Compound & Method & Remark & Hopping barrier on the upper terrace [eV] & Hopping barrier along the step's foot [eV] & Barrier for descending the step by a hop, from its upper edge [eV] & Ehrlich-Schwoebel barrier by a hop (descent saddle less terrace saddle) [eV] & Barrier for descending the step by exchange, from its upper edge [eV] & Ehrlich-Schwoebel barrier by exchange (descent saddle less terrace saddle) [eV] \\
\hline
single Au adatom at a densely packed step edge of Cu(100) & RPBE & the same calculation in r2SCAN+rVV10 missed its lab check on barriers & 0.465 & 0.248 & 0.558 & 0.126 & 0.686 & 0.254 \\
a single Ru adatom at a B step (with a triangular microfacet) of Rh(111) & PBEsol & the same calculation in r2SCAN+rVV10 missed its lab check on barriers; the adatom is metastable, as it's lower once it enters or rearranges the surface; functionals disagree on its spin & 0.251 & 0.642 & 0.421 & 0.485 & 0.088 & 0.151 \\